revPBE+D3(BJ) gives anatase-type SnO2 [I41/amd] (+2.4% biaxial strain in the (001) plane, other dimensions held) a frequency of the lowest Γ-point optical mode (negative values denote imaginary frequencies) of 133.2 cm-1, a direction-averaged optical dielectric constant of 4.466 and a polarization-averaged long-wavelength refractive index of 2.113. As measured, unstrained SnO2 (rutile, P42/mnm) has an electronic permittivity of 4 and a refractive index of 2 (approximate).
MACE-MPA-0 (machine-learned potential) gives CaY2FeO6 [R-3, #148] a frequency of the lowest Γ-point optical mode (negative values denote imaginary frequencies) of 146.6 cm-1.
PBEsol gives InGaPAs [P3m1, #156] a frequency of the lowest Γ-point optical mode (negative values denote imaginary frequencies) of 51.36 cm-1.
PET-OMAD-S+D3(BJ) (machine-learned potential) gives CuAu-ordered InGaSb2 (-2% biaxial strain parallel to (001)) a frequency of the lowest Γ-point optical mode (negative values denote imaginary frequencies) of 34.58 cm-1.